Calculated properties

Compound; Symmetry; Method; Result
Bi2Te3; #166; r2SCAN+rVV10; "exfoliation energy 18.8 meV/Å²; exfoliation energy 63 meV/atom; layer ionisation energy 5.63 eV"
MgHF3; #11; r2SCAN+rVV10; "exfoliation energy 14.5 meV/Å²; exfoliation energy 31 meV/atom; layer ionisation energy 10.24 eV; layer electron affinity 1.65 eV"
In2Ta3Se6; P-6m2; r2SCAN+rVV10; "exfoliation energy 17.5 meV/Å²; exfoliation energy 17 meV/atom; exfoliation energy from a better stacking 26.2 meV/Å²; layer states at Fermi level 0.29 per eV per atom; layer work function 5.50 eV"
TaSb3S8; #166; r2SCAN+rVV10; "exfoliation energy 16.4 meV/Å²; exfoliation energy 65 meV/atom; exfoliation energy from a better stacking 17.2 meV/Å²; layer states at Fermi level 0.34 per eV per atom; layer work function 5.73 eV"